Simulation summary

KRhSe₂ in R-3m, +1% [0001] uniaxial strain / r²SCAN / volume 23.0 Å³ per atom